a-HfO₂ carrying 6.7 OH nm⁻², 0.8 nm⁻² of which were then replaced by Cl, recoil ejection of HfCl from the surface, HfCl recoiling as a unit along the outward normal, bound to the surface by 6 Hf–O bonds, its Hf initially 2.19 Å below the uppermost atom, 1.19 nm² supercell at 0 K by DFT (r2SCAN) (remark: not checked against measurements; a learned potential made the glass) → unrelaxed binding energy of HfCl (cost of removal as a neutral unit, all atoms fixed) 20.82 eV
clean Si(100)-p(2×2) (buckled dimers) + 1.7 HBr/nm², recoil ejection of SiBr from the surface, 1.18 nm² cell, 0 K, initial velocity along the outward normal given to the whole SiBr unit, which is anchored by 3 Si-Si bonds and whose Si sits 2.08 Å below the top atom by DFT (r2SCAN) (remark: this method missed its lab check on differences between elements' cohesive energies) → unrelaxed binding energy of SiBr (cost of removal as a neutral unit, all atoms fixed) 6.35 eV